First-principles data

Calculations on Hf2Ti2CN3 in P-3m1 with SevenNet-0 (machine-learned potential) yield a shear modulus (Hill average) of 115.7 GPa, a Young's modulus (Hill average) of 306.5 GPa, an elastic constant C11 of 444.8 GPa, an elastic constant C12 of 228.9 GPa, an elastic constant C13 of 191.2 GPa and an elastic constant C33 of 506.8 GPa.

With DFT-r2SCAN, we obtain for palladinite (palladous oxide) a shear modulus (Hill average) of 36.33 GPa, a Young's modulus (Hill average) of 102.1 GPa, an elastic constant C11 of 246.9 GPa, an elastic constant C12 of 99.19 GPa, an elastic constant C13 of 162.9 GPa and an elastic constant C33 of 352.9 GPa.

With PET-MAD-S 1.6 (machine-learned potential), we obtain for Al3AsSb2 in P3m1 a shear modulus (Hill average) of 30.72 GPa, a Young's modulus (Hill average) of 77.76 GPa, an elastic constant C11 of 99.37 GPa, an elastic constant C12 of 35.16 GPa, an elastic constant C13 of 28.74 GPa and an elastic constant C33 of 113.3 GPa.

Calculations on In6Al2P5As3 in Cm with PET-OMat-S (machine-learned potential) yield a shear modulus (Hill average) of 31.91 GPa, a Young's modulus (Hill average) of 81.14 GPa, a Poisson's ratio (Hill average) of 0.271, a Vickers hardness (empirical estimate) of 4.819 GPa, a longitudinal speed of sound in a polycrystal of 4.760 km/s and a transverse speed of sound in a polycrystal of 2.667 km/s.

With DFT-PBEsol, we obtain for SrCa2SnO in P4/mmm a shear modulus (Hill average) of 44.41 GPa, a Young's modulus (Hill average) of 105.2 GPa, an elastic constant C11 of 103.0 GPa, an elastic constant C12 of 37.84 GPa, an elastic constant C13 of 24.78 GPa and an elastic constant C33 of 118.7 GPa.

Calculations on Al2SSe2 in Cm with SevenNet-0 (machine-learned potential) yield a shear modulus (Hill average) of 18.21 GPa, a Young's modulus (Hill average) of 44.53 GPa, a Poisson's ratio (Hill average) of 0.223, a longitudinal speed of sound in a polycrystal of 3.942 km/s, a transverse speed of sound in a polycrystal of 2.354 km/s and an elastic Debye temperature of 266.5 K.

With PET-OMat-S (machine-learned potential), we obtain for Ga2AlPSb2 in P3m1 a shear modulus (Hill average) of 32.04 GPa, a Young's modulus (Hill average) of 80.06 GPa, an elastic constant C11 of 101.8 GPa, an elastic constant C12 of 33.22 GPa, an elastic constant C13 of 24.12 GPa and an elastic constant C33 of 112.6 GPa.

Calculations on Zn7Se5Te2 in R3m with Stillinger-Weber (force field) yield a shear modulus (Hill average) of 32.15 GPa, a Young's modulus (Hill average) of 84.61 GPa, an elastic constant C11 of 141.7 GPa, an elastic constant C12 of 64.08 GPa, an elastic constant C13 of 46.07 GPa and an elastic constant C33 of 105.6 GPa.

With SevenNet-l3i5 (machine-learned potential), we obtain for ScZrZn in P4/nmm a shear modulus (Hill average) of 28.86 GPa, a Young's modulus (Hill average) of 77.64 GPa, an elastic constant C11 of 112.3 GPa, an elastic constant C12 of 61.51 GPa, an elastic constant C13 of 75.73 GPa and an elastic constant C33 of 101.9 GPa.

Calculations on ZnGePAs in R3m with PET-OMat-S (machine-learned potential) yield a shear modulus (Hill average) of 34.10 GPa, a Young's modulus (Hill average) of 85.88 GPa, an elastic constant C11 of 121.2 GPa, an elastic constant C12 of 45.99 GPa, an elastic constant C13 of 23.30 GPa and an elastic constant C33 of 110.9 GPa.

With MACE-MPA-0 (machine-learned potential), we obtain for YAu5 in F-43m a shear modulus (Hill average) of 26.43 GPa, a Young's modulus (Hill average) of 73.41 GPa, an elastic constant C11 of 132.9 GPa, an elastic constant C12 of 98.69 GPa, an elastic constant C44 of 35.41 GPa and a Poisson's ratio (Hill average) of 0.389.

Calculations on Mg4TeS2Se in Pmm2 with optB88-vdW yield a shear modulus (Hill average) of 17.17 GPa, a Young's modulus (Hill average) of 46.00 GPa, a highest zone-centre vibration of the computed cell of 336.3 cm⁻¹, a Poisson's ratio (Hill average) of 0.340, a longitudinal speed of sound in a polycrystal of 4.980 km/s and a transverse speed of sound in a polycrystal of 2.452 km/s.